Simulation summary

r2SCAN gives CdTaSbO6 (P-31c, No. 163) a number of electrons in occupied 4d states per Cd atom of 10, an occupied Cd 4d band centre relative to the VBM of -5.76 eV, a number of electrons in occupied 5d states per Ta atom of 2.3, an occupied Ta 5d band centre relative to the VBM of -3.40 eV, a number of electrons in occupied 5s states per Sb atom of 0.7 and an occupied Sb 5s band centre relative to the VBM of -7.54 eV.

r2SCAN gives tetragonal inverse spinel zinc orthogermanate a number of electrons in occupied 2p states per O atom of 5.2 and an occupied O 2p band centre relative to the VBM of -3.16 eV.

r2SCAN predicts that SmNi2Sb2 (P4/nmm) has a number of electrons in occupied 5p states per Sb atom of 3.6 and an antimony 5p band centre (filled states only, Fermi level at zero) of -4.06 eV.

r2SCAN predicts that Zn2GaPN4 (I-4, No. 82) has a number of electrons in occupied 3d states per Zn atom of 10, an occupied Zn 3d band centre relative to the VBM of -5.44 eV, a number of electrons in occupied 4s states per Ga atom of 0.7, an occupied Ga 4s band centre relative to the VBM of -8.31 eV, a number of electrons in occupied 4p states per Ga atom of 1.1 and an occupied Ga 4p band centre relative to the VBM of -4.63 eV.

r2SCAN predicts that Ti6ZnC4 (Cmcm) has a number of electrons in occupied 3d states per Ti atom of 2.8, a titanium 3d band centre (filled states only, Fermi level at zero) of -2.39 eV, a number of electrons in occupied 3d states per Zn atom of 9.9, a zinc 3d band centre (filled states only, Fermi level at zero) of -7.28 eV, a number of electrons in occupied 2p states per C atom of 3.4 and a carbon 2p band centre (filled states only, Fermi level at zero) of -3.16 eV.

r2SCAN predicts that Sc6Cu5Si (Cmmm, No. 65) has a number of electrons in occupied 3d states per Sc atom of 1.9, a scandium 3d band centre (filled states only, Fermi level at zero) of -2.03 eV, a number of electrons in occupied 3d states per Cu atom of 9.7, a copper 3d band centre (filled states only, Fermi level at zero) of -3.37 eV, a number of electrons in occupied 3p states per Si atom of 3.5 and a silicon 3p band centre (filled states only, Fermi level at zero) of -2.81 eV.

r2SCAN gives Ag2HfF6 (P21/c) a number of electrons in occupied 4d states per Ag atom of 10, an occupied Ag 4d band centre relative to the VBM of -0.60 eV, a number of electrons in occupied 5d states per Hf atom of 1.5, an occupied Hf 5d band centre relative to the VBM of -4.93 eV, a number of electrons in occupied 2p states per F atom of 5.6 and an occupied F 2p band centre relative to the VBM of -3.94 eV.

r2SCAN+rVV10 gives GdInTe2 (R-3m) a number of electrons in occupied 5d states per Gd atom of 1.9, a number of electrons in occupied 4f states per Gd atom of 7.1, an occupied Gd 4f band centre relative to the VBM of -6.48 eV, a number of electrons in occupied 5s states per In atom of 1.9, an occupied In 5s band centre relative to the VBM of -4.20 eV and a number of electrons in occupied 5p states per In atom of 1.1.